Computed values

[DFT-LDA] In3Al3N4P2 (P1), Ge substituting for P (next to 4 Al), 1 in 4: calculated HOMO-LUMO energy gap ΔE_HL = 0.000 eV
[MS1] orthorhombic GaIn7Sb8 (No. 25): calculated HOMO-LUMO energy gap ΔE_HL = 0.000 eV
[vdW-DF-cx] tetragonal Bi2MgO6 (No. 136): calculated HOMO-LUMO energy gap ΔE_HL = 0.069 eV
[GAM] monoclinic Cd2Hg2SeTe3 (No. 6), silver-for-cadmium substitution (next to 1 Se and 3 Te), site fraction 1/8: calculated HOMO-LUMO energy gap ΔE_HL = 0.000 eV
[HISS] monoclinic zirconia (No. 12), neutral zirconium-site vacancy (site 2 of 2), simulation box of 36 atoms: calculated HOMO-LUMO energy gap ΔE_HL = 3.333 eV, cell spin magnetic moment = 4 μ_B, maximum local spin moment = 0.879 μ_B
[GGA-PBEsol] In8P5As3 (P3m1), neutral As vacancy (site 2 of 3), 48-atom cell: calculated HOMO-LUMO energy gap ΔE_HL = 0.000 eV
[HSE06 hybrid DFT] triclinic Al8As5In2Sb5 (No. 1), tin-for-indium substitution (next to 3 As and 1 Sb), site fraction 1/4: calculated HOMO-LUMO energy gap ΔE_HL = 0.000 eV
[DD-RSH-CAM] beta-indium monoselenide, zirconium-for-indium substitution, site fraction 1/16: calculated HOMO-LUMO energy gap ΔE_HL = 0.000 eV